{"compound": "monolayer SnO on CoSi2(111)", "method": "r2SCAN+rVV10 with HSE06 band edges", "remark": "the sheet didn't stay whole; this method failed a lab check: a barrier's change between two contacts, against spectra", "electron barrier [eV]": 1.504, "hole barrier [eV]": 2.484}
{"compound": "F-43m AlAs(100) on I-42d ZnSnP2(100), fit 2", "method": "r2SCAN+rVV10", "work of separation [J/m²]": 2.39, "shortest distance across [Å]": 2.37, "interface dipole [eV]": 0.79}
{"compound": "Ti (0001) contact to ML BiOCl", "method": "r2SCAN+rVV10", "remark": "the sheet didn't stay whole", "unrelaxed work of separation [J/m²]": 5.324, "spacing [Å]": 1.793, "work function of the contact [eV]": 4.610, "change of vacuum level on adding the sheet [eV]": 2.509}
{"compound": "orthorhombic BiF3 (010) covered by tetragonal Hf2Si (101)", "method": "r2SCAN+rVV10", "remark": "this method failed a lab check: work of separation", "work of separation [J/m²]": 2.51}
{"compound": "interface between V3Pd and Ge (111)", "method": "r2SCAN with HSE06 band edges", "remark": "this method failed its lab check", "electron barrier [eV]": 0.28, "hole barrier [eV]": 0.38}
{"compound": "Ge/Si0.25Ge0.75(001) heterojunction with an interfacial Ge or Si atom replaced by Tl", "system": "1.59 × 10¹⁴ atoms per square centimeter", "method": "DFT-r2SCAN", "remark": "the alloy is an ordered stand-in", "energy relative to the main interface site (in place of Ge, in the first atomic layer of Ge) [eV]": 0.02, "energy relative to the main interface site (in place of Ge, in the second atomic layer of Ge) [eV]": 0.00, "energy relative to the main interface site (in place of Ge, in the interior of Ge) [eV]": -0.01}
{"compound": "amorphous Ti0.9Hf0.1O1.45N0.36 on 4H-SiC", "method": "r2SCAN with hybrid band edges", "remark": "a learned potential made the glass", "hole barrier [eV]": 1.058}
{"compound": "Al2O3 (01−12) (corundum structure) covered by Ru (0001)", "method": "r2SCAN+rVV10 with HSE06 band edges", "electron barrier [eV]": 4.19}